Computed values

Crystal; Symmetry; Case; Method; Largest atomic spin magnetic moment [Bohr magnetons]; 50th-percentile optical transition energy [eV]
MgO3V; Cmcm, #63; -2% biaxial strain in the (010) plane; DSH; 1.069; 13.56